Computed values

Formula & Space group & System & Theory & Remark & Result \\
\hline
amorphous mixed oxide of indium, gallium and zinc in the atomic proportions 2:3:1 & - & O atom (bonded to 3 In; to 4 In without the defect; 1.86 Å from the defect) at an O vacancy (charge +2; the missing O was bonded to 4 In; nearest metals In at 2.0 Å, In at 2.3 Å, In at 2.3 Å, In at 2.4 Å and Ga at 3.8 Å) & HSE06 on r²SCAN geometries & such values missed their lab check; a learned potential made the glass; includes a lasting rearrangement of the glass & ¹⁷O quadrupole coupling constant (C_Q) 6.59 MHz \\
organosilicate glass (SiCOH) with CH2 as a quarter of its bridges (modelled as Si32C16O48H32) & - & reaction Si-O + CH3OH → Si-OCH3 + H-O of one molecule with one Si-O bond, at one 1.62 Å bond picked as typical, with the attacked Si bonded to 3 O and 1 C, and the leaving O to 2 Si at an angle of 133° to the bond & PBE0-D3(BJ) on r²SCAN+rVV10 geometries & not checked against measurements; the glass is a bond-switching model & energy of the pre-reaction complex relative to the gas-phase molecule and the bare glass -0.66 eV \\
amorphous mixed oxide of indium, gallium and zinc in the atomic proportions 3:1:1 & - & O atom (neighbours Ga at 1.82 Å (which has 4 O), Zn at 1.97 Å (4 O), In at 2.11 Å (5 O)), defect-free quenched configuration #7, spectral broadening 1 eV, measured ZnO peak used as the energy calibration standard & LAK with a full core hole on r²SCAN geometries & such values missed their lab check; a learned potential made the glass & X-ray absorption onset E_onset at the O K edge (0.25 Mb criterion) 531.94 eV; centre of gravity of the oxygen K-edge X-ray absorption spectrum over 528–548 eV 538.33 eV; energy position of peak 1 of 3 in the O K-edge X-ray absorption near-edge structure 534.3 eV; energy of the 2nd of 3 maxima in the oxygen K-edge X-ray absorption spectrum 536.0 eV; photon energy at the 3rd of 3 O K-edge absorption maxima 541.4 eV \\
P replacing one Si atom near the interface of the Si2N2O/Si(001) stack after H addition & - & at a depth of 3.5 Å in the Si from interface 1 & HSE06 & one site in one model; one charge is only metastable; includes a wider rearrangement of the stack; an unsure charge correction; this method missed its lab check & (+1/0) charge transition level above the Si VBM 1.32 eV \\
Se-site-doped 2H-MoSe2 (P63/mmc) with an atomic ratio Sb/(Se + Sb) of 1% (3.2×10²⁰ cm⁻³) & - & bulk layered material, ordered neutral dopants, lattice constants fixed at pristine r2SCAN+rVV10 values, SOC neglected & TASK on r²SCAN+rVV10 geometries & not checked against measurements & Fermi energy below the valence band edge for jellium doping of the pure host to the same hole density 0.190 eV \\
isolated GeO2(001) slab of 6 cation planes built from the α-PbO2-like Pbcn phase & - & 2×1 slab with HF adsorbed on both sides, 2 per 46 Å² on each, indexed to a 4.3 × 5.3 × 4.8 Å cell & r²SCAN+rVV10 & not checked against measurements & tensile surface stress along the 8.61 Å in-plane lattice vector (compression negative) 1.12 N/m; transverse surface stress (90° to the 8.61 Å cell axis, tensile > 0) 2.24 N/m; shear surface stress abs(f12) (axis 1 along the 8.61 Å lattice vector) 0.00 N/m \\
the reaction PtCl2(CO)2* → PtCl2(CO)* + CO* on Si-terminated PtSi(011) (axes b < a < c) precovered with 2.5 H per nm² & - & 1.58 nm² cell & harmonic transition-state theory on r²SCAN+rVV10//rev-vdW-DF2 & the same calculation in rev-vdW-DF2 missed its lab check on clean surfaces' barriers; a pose with a barely broken bond is lower; an adsorbed state may be short-lived; it may split as it lands; a lower path, on which other bonds change too, may exist; may be too fast, as any rise to the separated fragments isn't counted & log10 of the forward rate constant in s⁻¹ at 200 °C 9.8; log10 of the forward rate constant in s⁻¹ at 300 °C 10.5; log10 of the forward rate constant in s⁻¹ at 400 °C 11.0 \\
reaction 1/2 [RhCl(CO)2]2(g) + 2 AlI3(g) → RhAl(s) + AlClI2(g) + 2 CO(g) + 2 I2(g) & - & - & rev-vdW-DF2 & this method missed its lab check, putting depositions too far uphill & ΔG at 200 °C with each gas at 1 bar 0.53 eV; ΔG at 300 °C with each gas at 1 bar 0.21 eV; ΔG at 400 °C with each gas at 1 bar -0.10 eV \\
an extra Y atom in amorphous Zr2Al2O7 & - & charge +3, Fermi level at mid-gap, mean over cells' lowest sites & r²SCAN & not checked against measurements; a learned potential made the glass & E_sol vs. bulk Y -4.58 eV; formation energy with μ_Y set to the energy of an isolated Y atom -8.69 eV \\
the gas-phase protolysis GeH4 + H2O2 → GeH3OOH + H2 & - & - & r²SCAN-D4//ωB97X-D3(BJ) & the same calculation in ωB97M-V missed its lab check on activation energies & 298 K activation enthalpy for the singlet channel measured from the separated-reactant asymptote 152.0 kJ/mol \\
Zr3Al intermetallic & Pm-3m, no. 221 & additional atom of zirconium, in an Al site, the original Al pushed off it & RPBE + defect scattering theory & not checked against measurements; a host atom left its site as it relaxed & residual resistivity per atomic percent in the dilute limit 63.0 μΩ cm per at.% \\
Ir interstitial in a-La2O3 & - & Fermi energy at midgap & PBEsol on r²SCAN geometries & not checked against measurements; a learned potential made the glass & ground-state charge state 1 e \\